First-principles data

| compound | symmetry | experiment | functional | remark | formation energy from the elements [eV atom⁻¹] |
|---|---|---|---|---|---|
| monoclinic ordered Sn1.5Ge1.5N4 | Pm | - | PET-OMAD-S (machine-learned potential) | - | 0.0 |
| trigonal AuCu3In4 intermetallic | P3m1 | - | MACE-MPA-0 (machine-learned potential) | - | 0.1 |
| Ga3PAsSb | Imm2 | - | revPBE+D3(BJ) | - | -0.2 |
| orthorhombic TeSeO6 | Pmma | - | r2SCAN | doubtful: it includes the strain energy of another functional's geometry | -0.3 |
| tetragonal tantalum niobium selenide (TaNbSe5) | I4mm | - | PBE | - | -0.2 |
| tetragonal strontium calcium titanium oxide (SrCaTi2O6) | P4/mmm | - | PBEsol | - | -3.2 |
| tetragonal W3ZrGeSi7 | I4mm | - | PET-OMAD-S (machine-learned potential) | - | -0.4 |
| rhombohedral lanthanum zinc zirconium oxide (La2ZnZrO6) | R-3 | - | LDA | - | -3.3 |
| tetragonal silver sodium nitride (AgNa2N) | P4/mmm | - | PET-OMat-S (machine-learned potential) | - | 0.2 |
| hexagonal LaRu3Sn2 intermetallic | P6/mmm | - | PBE | - | -0.2 |
| tetragonal LiH2N | I-4 | formation enthalpy = -179.5 kJ/mol (single crystal, 298 K) | PBE+D3 | doubtful: it includes the strain energy of another functional's geometry | -0.6 |
| Cr2OSBr2 | Pmm2 | - | PBE | doubtful: it includes the strain energy of another functional's geometry | -1.1 |
| hexagonal silver lithium oxide (AgLiO) | P63/mmc | - | LDA | - | -0.9 |
| NaAgCuF4 | Pc | - | MS2 | doubtful: it includes the strain energy of another functional's geometry | -1.6 |
| orthorhombic MnFePtPd intermetallic | Pmmm | - | LDA | not the ground state | 0.0 |
| CsCl-type LiAg | Pm-3m | - | PBE | - | -0.2 |
| rhombohedral MgY4ScRh2 intermetallic | R-3m | - | LDA | doubtful: it includes the strain energy of another functional's geometry | -0.3 |
| rhombohedral SnCdSeTe | R3m | - | PET-OMAD-S (machine-learned potential) | - | -0.4 |
| orthorhombic Pb4S2SeTe | Cmmm | - | PBE | - | -0.5 |
| monoclinic ordered Sn0.5Si0.5O2 | P2 | - | PW91 | doubtful: it includes the strain energy of another functional's geometry | -2.0 |
| CsCl-type InSe | - | InSe (phase not stated): formation enthalpy = -118 kJ/mol, or -0.6115 eV/atom (powder, 298.15 K, uncertainty 13 kJ/mol, auxiliary data not documented, oxygen combustion calorimetry) | LDA | doubtful: it includes the strain energy of another functional's geometry | -0.2 |
| orthorhombic tin hydride (SnH4) | Cmcm | - | LDA | - | 0.0 |
| Lu2MnFe3 | P3m1 | - | PBE | - | -0.1 |
| hexagonal Ir2Cu3Al3 intermetallic | P-6m2 | - | SevenNet-l3i5 (machine-learned potential) | - | -0.4 |